Computed values

non-crystalline In–Ga–Zn oxide with [In]:[Ga]:[Zn] = 1:1:4, O atom (neighbours Zn at 1.91 Å (which has 4 O), Zn at 1.94 Å (4 O), Zn at 1.95 Å (3 O), Zn at 2.09 Å (4 O); 3.51 Å from the defect) at an O vacancy (charge +1; the missing O was bonded to 4 Zn; nearest metals Zn at 1.9 Å, Zn at 2.1 Å, Zn at 2.3 Å, Zn at 3.1 Å and In at 3.5 Å) / r2SCAN (remark: not checked against measurements; a learned potential made the glass; this form is never the stable one in HSE06) / isotropic hyperfine interaction constant of the ¹⁷O nucleus -30.8 MHz / oxygen-17 principal hyperfine parameter A of smallest magnitude -22.9 MHz / intermediate-magnitude principal value of the ¹⁷O hyperfine tensor -22.9 MHz / ¹⁷O hyperfine tensor eigenvalue of greatest magnitude -46.6 MHz
non-crystalline In–Ga–Zn oxide with [In]:[Ga]:[Zn] = 1:3:6, O atom (neighbours Ga at 1.82 Å (which has 3 O), Zn at 1.88 Å (3 O), Zn at 1.90 Å (4 O); 2.79 Å from the defect) at an O vacancy (charge +1; the missing O was bonded to 2 Ga and 1 Zn; nearest metals Ga at 1.7 Å, Ga at 1.7 Å, Zn at 2.0 Å, Zn at 3.1 Å and Zn at 3.5 Å) / r2SCAN (remark: not checked against measurements; a learned potential made the glass; this form is never the stable one in HSE06) / isotropic hyperfine interaction constant of the ¹⁷O nucleus -66.2 MHz / oxygen-17 principal hyperfine parameter A of smallest magnitude -55.8 MHz / intermediate-magnitude principal value of the ¹⁷O hyperfine tensor -56.4 MHz / ¹⁷O hyperfine tensor eigenvalue of greatest magnitude -86.6 MHz
amorphous indium zinc oxide with an atomic In:Zn ratio of 1:3, O atom (neighbours In at 2.15 Å (which has 5 O), In at 2.21 Å (5 O), In at 2.23 Å (6 O), In at 2.24 Å (6 O); 3.13 Å from the defect) at an O vacancy (charge +1; the missing O was bonded to 2 In and 2 Zn; nearest metals Zn at 1.8 Å, In at 2.1 Å, Zn at 2.2 Å, In at 2.9 Å and Zn at 3.0 Å) / r2SCAN (remark: not checked against measurements; a learned potential made the glass; it may ionize in a larger cell; this form is never the stable one in HSE06) / isotropic hyperfine interaction constant of the ¹⁷O nucleus -56.7 MHz / oxygen-17 principal hyperfine parameter A of smallest magnitude -46.5 MHz / intermediate-magnitude principal value of the ¹⁷O hyperfine tensor -46.6 MHz / ¹⁷O hyperfine tensor eigenvalue of greatest magnitude -76.9 MHz
amorphous InGaZnO4 quenched at 3 K/ps, O atom (neighbours Ga at 1.81 Å (which has 4 O), Ga at 1.91 Å (6 O), In at 2.23 Å (6 O); H at 2.10 Å; 2.1 Å from the defect) at interstitial H (charge 0; as H on metal; nearest metals Zn at 1.7 Å, Ga at 2.2 Å, Ga at 2.7 Å, In at 2.9 Å and Zn at 3.2 Å) / LAK on r2SCAN geometries (remark: a learned potential made the glass; this form is never the stable one in HSE06) / isotropic hyperfine interaction constant of the ¹⁷O nucleus -45.2 MHz / oxygen-17 principal hyperfine parameter A of smallest magnitude -22.7 MHz / intermediate-magnitude principal value of the ¹⁷O hyperfine tensor -23.3 MHz / ¹⁷O hyperfine tensor eigenvalue of greatest magnitude -89.7 MHz
amorphous indium zinc oxide with an atomic In:Zn ratio of 1:2, O atom (neighbours Zn at 2.05 Å (which has 4 O), In at 2.14 Å (3 O), In at 2.20 Å (6 O), In at 2.36 Å (6 O); 4.83 Å from the defect) at an O vacancy holding one H (charge 0; as H on metal; the missing O was bonded to 4 Zn; nearest metals Zn at 1.7 Å, Zn at 1.8 Å, Zn at 2.3 Å, Zn at 3.2 Å and Zn at 3.4 Å) / HSE06 on r2SCAN geometries (remark: not checked against measurements; a learned potential made the glass; this form is never the stable one in HSE06) / isotropic hyperfine interaction constant of the ¹⁷O nucleus -44.6 MHz / oxygen-17 principal hyperfine parameter A of smallest magnitude -28.5 MHz / intermediate-magnitude principal value of the ¹⁷O hyperfine tensor -29.0 MHz / ¹⁷O hyperfine tensor eigenvalue of greatest magnitude -76.2 MHz
amorphous In-Ga-Zn oxide (In:Ga:Zn = 1:1:2), O atom (neighbours Zn at 1.95 Å (which has 4 O), In at 2.18 Å (4 O), In at 2.19 Å (6 O), In at 2.23 Å (5 O); 2.85 Å from the defect) at an O vacancy (charge +1; the missing O was bonded to 2 In and 2 Zn; nearest metals Zn at 1.9 Å, In at 2.0 Å, In at 2.5 Å, Zn at 3.0 Å and Ga at 3.4 Å) / LAK on r2SCAN geometries (remark: not checked against measurements; a learned potential made the glass; this form is never the stable one in HSE06) / isotropic hyperfine interaction constant of the ¹⁷O nucleus -58.7 MHz / oxygen-17 principal hyperfine parameter A of smallest magnitude -49.2 MHz / intermediate-magnitude principal value of the ¹⁷O hyperfine tensor -49.4 MHz / ¹⁷O hyperfine tensor eigenvalue of greatest magnitude -77.5 MHz
amorphous gallium zinc oxide with an atomic Ga:Zn ratio of 5:1, O atom (neighbours Ga at 1.87 Å (which has 4 O), Ga at 1.87 Å (4 O), Ga at 1.89 Å (4 O); 2.83 Å from the defect) at an O vacancy holding one H (charge 0; as H on metal; the missing O was bonded to 3 Ga; nearest metals Ga at 1.7 Å, Ga at 1.8 Å, Ga at 2.0 Å, Ga at 3.2 Å and Ga at 3.5 Å) / r2SCAN (remark: not checked against measurements; a learned potential made the glass; this form is never the stable one in HSE06) / isotropic hyperfine interaction constant of the ¹⁷O nucleus -76.2 MHz / oxygen-17 principal hyperfine parameter A of smallest magnitude -68.1 MHz / intermediate-magnitude principal value of the ¹⁷O hyperfine tensor -68.6 MHz / ¹⁷O hyperfine tensor eigenvalue of greatest magnitude -91.9 MHz
non-crystalline In–Ga–Zn oxide with [In]:[Ga]:[Zn] = 1:3:2, O atom (neighbours Ga at 1.86 Å (which has 4 O), Ga at 1.88 Å (3 O), Zn at 1.97 Å (4 O); 2.87 Å from the defect) at an O vacancy (charge +1; the missing O was bonded to 2 Ga and 1 Zn; nearest metals Ga at 1.7 Å, Zn at 2.9 Å, Ga at 3.0 Å, Ga at 3.1 Å and Ga at 3.3 Å) / r2SCAN (remark: not checked against measurements; a learned potential made the glass; this form is never the stable one in HSE06) / isotropic hyperfine interaction constant of the ¹⁷O nucleus -79.0 MHz / oxygen-17 principal hyperfine parameter A of smallest magnitude -68.0 MHz / intermediate-magnitude principal value of the ¹⁷O hyperfine tensor -69.0 MHz / ¹⁷O hyperfine tensor eigenvalue of greatest magnitude -101 MHz
amorphous In-Ga oxide (In:Ga = 1:2), O atom (neighbours Ga at 1.80 Å (which has 4 O), Ga at 1.82 Å (3 O); 2.83 Å from the defect) at an O vacancy (charge +1; the missing O was bonded to 2 In and 2 Ga; nearest metals Ga at 1.7 Å, In at 2.0 Å, In at 2.4 Å, Ga at 2.5 Å and Ga at 3.4 Å) / HSE06 on r2SCAN geometries (remark: not checked against measurements; a learned potential made the glass; this form is never the stable one in HSE06) / isotropic hyperfine interaction constant of the ¹⁷O nucleus -16.6 MHz / oxygen-17 principal hyperfine parameter A of smallest magnitude -2.2 MHz / intermediate-magnitude principal value of the ¹⁷O hyperfine tensor -2.6 MHz / ¹⁷O hyperfine tensor eigenvalue of greatest magnitude -45.0 MHz
non-crystalline In–Ga–Zn oxide with [In]:[Ga]:[Zn] = 4:1:1, O atom (neighbours Zn at 1.93 Å (which has 4 O), In at 2.11 Å (5 O), In at 2.14 Å (5 O); H at 2.25 Å; 2.25 Å from the defect) at interstitial H (charge 0; as H on metal; nearest metals Zn at 1.7 Å, In at 2.5 Å, In at 2.7 Å, Zn at 2.9 Å and In at 3.1 Å) / LAK on r2SCAN geometries (remark: a learned potential made the glass; the structure isn't a minimum in HSE06; this form is never the stable one in HSE06) / isotropic hyperfine interaction constant of the ¹⁷O nucleus -59.0 MHz / oxygen-17 principal hyperfine parameter A of smallest magnitude -29.0 MHz / intermediate-magnitude principal value of the ¹⁷O hyperfine tensor -30.0 MHz / ¹⁷O hyperfine tensor eigenvalue of greatest magnitude -120 MHz
amorphous gallium zinc oxide with an atomic Ga:Zn ratio of 1:5, O atom (neighbours Zn at 1.91 Å (which has 3 O), Zn at 2.01 Å (4 O), Zn at 2.05 Å (4 O), Zn at 2.08 Å (4 O); 3.82 Å from the defect) at an O vacancy holding one H (charge 0; as H on metal; the missing O was bonded to 5 Zn; nearest metals Zn at 2.0 Å, Zn at 2.2 Å, Zn at 2.2 Å, Zn at 2.4 Å and Zn at 2.4 Å) / LAK on r2SCAN geometries (remark: not checked against measurements; a learned potential made the glass; it may ionize in a larger cell; this form is never the stable one in HSE06) / isotropic hyperfine interaction constant of the ¹⁷O nucleus -49.8 MHz / oxygen-17 principal hyperfine parameter A of smallest magnitude -39.7 MHz / intermediate-magnitude principal value of the ¹⁷O hyperfine tensor -40.0 MHz / ¹⁷O hyperfine tensor eigenvalue of greatest magnitude -69.7 MHz
non-crystalline In–Ga–Zn oxide with [In]:[Ga]:[Zn] = 1:4:1, O atom (neighbours Ga at 1.87 Å (which has 4 O), Ga at 1.90 Å (3 O), In at 2.17 Å (6 O); 3.35 Å from the defect) at an O vacancy holding one H (charge 0; as H on metal; the missing O was bonded to 2 Ga and 1 Zn; nearest metals Ga at 1.7 Å, Ga at 2.0 Å, Zn at 2.2 Å, Ga at 3.3 Å and Ga at 3.3 Å) / r2SCAN (remark: not checked against measurements; a learned potential made the glass; it may ionize in a larger cell; this form is never the stable one in HSE06) / isotropic hyperfine interaction constant of the ¹⁷O nucleus -101 MHz / oxygen-17 principal hyperfine parameter A of smallest magnitude -87.0 MHz / intermediate-magnitude principal value of the ¹⁷O hyperfine tensor -88.0 MHz / ¹⁷O hyperfine tensor eigenvalue of greatest magnitude -126 MHz
non-crystalline In–Ga–Zn oxide with [In]:[Ga]:[Zn] = 5:1:3, O atom (neighbours Ga at 1.92 Å (which has 4 O), Zn at 2.16 Å (5 O), In at 2.24 Å (6 O), In at 2.28 Å (6 O); 2.48 Å from the defect) at interstitial H (charge 0; as H on metal; nearest metals Zn at 1.7 Å, In at 2.7 Å, In at 2.9 Å, Zn at 2.9 Å and In at 3.5 Å) / LAK on r2SCAN geometries (remark: a learned potential made the glass; the structure isn't a minimum in HSE06; this form is never the stable one in HSE06) / isotropic hyperfine interaction constant of the ¹⁷O nucleus -47.8 MHz / oxygen-17 principal hyperfine parameter A of smallest magnitude -33.9 MHz / intermediate-magnitude principal value of the ¹⁷O hyperfine tensor -34.2 MHz / ¹⁷O hyperfine tensor eigenvalue of greatest magnitude -75.2 MHz
amorphous indium gallium oxide with an atomic In:Ga ratio of 1:5, O atom (neighbours Ga at 1.84 Å (which has 4 O), Ga at 1.86 Å (4 O), In at 2.13 Å (5 O); 5.37 Å from the defect) at an O vacancy holding one H (charge 0; as H on metal; the missing O was bonded to 3 Ga; nearest metals Ga at 1.7 Å, Ga at 1.8 Å, Ga at 2.2 Å, Ga at 3.4 Å and Ga at 3.5 Å) / LAK on r2SCAN geometries (remark: not checked against measurements; a learned potential made the glass; it may ionize in a larger cell; this form is never the stable one in HSE06) / isotropic hyperfine interaction constant of the ¹⁷O nucleus -122 MHz / oxygen-17 principal hyperfine parameter A of smallest magnitude -113 MHz / intermediate-magnitude principal value of the ¹⁷O hyperfine tensor -114 MHz / ¹⁷O hyperfine tensor eigenvalue of greatest magnitude -139 MHz
non-crystalline In–Ga–Zn oxide with [In]:[Ga]:[Zn] = 2:1:1, O atom (neighbours Zn at 2.06 Å (which has 4 O), In at 2.11 Å (5 O), In at 2.12 Å (5 O), In at 2.40 Å (6 O); 3.09 Å from the defect) at an O vacancy (charge +1; the missing O was bonded to 3 In and 1 Zn; nearest metals In at 2.1 Å, Zn at 2.2 Å, In at 2.3 Å, In at 2.5 Å and Ga at 3.3 Å) / HSE06 on r2SCAN geometries (remark: not checked against measurements; a learned potential made the glass; it may ionize in a larger cell; this form is never the stable one in HSE06) / isotropic hyperfine interaction constant of the ¹⁷O nucleus -62.1 MHz / oxygen-17 principal hyperfine parameter A of smallest magnitude -54.5 MHz / intermediate-magnitude principal value of the ¹⁷O hyperfine tensor -54.8 MHz / ¹⁷O hyperfine tensor eigenvalue of greatest magnitude -76.8 MHz
amorphous In-Ga oxide (In:Ga = 3:1), O atom (neighbours In at 2.06 Å (which has 4 O), In at 2.14 Å (5 O), In at 2.30 Å (6 O), In at 2.41 Å (6 O); 2.82 Å from the defect) at an O vacancy (charge +1; the missing O was bonded to 3 In; nearest metals In at 2.1 Å, In at 2.3 Å, In at 2.4 Å, In at 2.8 Å and Ga at 3.7 Å) / LAK on r2SCAN geometries (remark: not checked against measurements; a learned potential made the glass; it may ionize in a larger cell; this form is never the stable one in HSE06) / isotropic hyperfine interaction constant of the ¹⁷O nucleus -71.0 MHz / oxygen-17 principal hyperfine parameter A of smallest magnitude -60.0 MHz / intermediate-magnitude principal value of the ¹⁷O hyperfine tensor -60.0 MHz / ¹⁷O hyperfine tensor eigenvalue of greatest magnitude -94.0 MHz
non-crystalline In–Ga–Zn oxide with [In]:[Ga]:[Zn] = 2:3:1, O atom (neighbours Ga at 1.87 Å (which has 3 O), Ga at 1.87 Å (4 O), Ga at 1.96 Å (4 O); 3.08 Å from the defect) at an O vacancy (charge +1; the missing O was bonded to 2 In and 2 Ga; nearest metals Ga at 1.8 Å, Ga at 2.1 Å, In at 2.2 Å, In at 2.5 Å and Zn at 3.3 Å) / HSE06 on r2SCAN geometries (remark: not checked against measurements; a learned potential made the glass; this form is never the stable one in HSE06) / isotropic hyperfine interaction constant of the ¹⁷O nucleus -57.8 MHz / oxygen-17 principal hyperfine parameter A of smallest magnitude -50.2 MHz / intermediate-magnitude principal value of the ¹⁷O hyperfine tensor -50.8 MHz / ¹⁷O hyperfine tensor eigenvalue of greatest magnitude -72.3 MHz
am-Ga2O3, O atom (neighbours Ga at 1.86 Å (which has 3 O), Ga at 1.89 Å (4 O), Ga at 2.05 Å (5 O); 1.7 Å from the defect) at an O vacancy (charge +1; the missing O was bonded to 3 Ga; nearest metals Ga at 1.7 Å, Ga at 1.7 Å, Ga at 1.8 Å, Ga at 3.7 Å and Ga at 3.7 Å) / HSE06 on r2SCAN geometries (remark: not checked against measurements; a learned potential made the glass; this form is never the stable one in HSE06) / isotropic hyperfine interaction constant of the ¹⁷O nucleus -72.0 MHz / oxygen-17 principal hyperfine parameter A of smallest magnitude -57.0 MHz / intermediate-magnitude principal value of the ¹⁷O hyperfine tensor -57.0 MHz / ¹⁷O hyperfine tensor eigenvalue of greatest magnitude -102 MHz
amorphous In-Ga-Zn oxide (In:Ga:Zn = 3:2:1), O atom (neighbours In at 2.05 Å (which has 5 O), In at 2.11 Å (4 O), In at 2.16 Å (5 O), Zn at 2.42 Å (4 O); 2.49 Å from the defect) at an O vacancy holding one H (charge 0; as H on metal; the missing O was bonded to 1 In, 1 Ga and 1 Zn; nearest metals Zn at 1.9 Å, Ga at 1.9 Å, In at 2.2 Å, Ga at 3.3 Å and Ga at 3.8 Å) / HSE06 on r2SCAN geometries (remark: not checked against measurements; a learned potential made the glass; this form is never the stable one in HSE06) / isotropic hyperfine interaction constant of the ¹⁷O nucleus -57.9 MHz / oxygen-17 principal hyperfine parameter A of smallest magnitude -44.7 MHz / intermediate-magnitude principal value of the ¹⁷O hyperfine tensor -44.8 MHz / ¹⁷O hyperfine tensor eigenvalue of greatest magnitude -84.1 MHz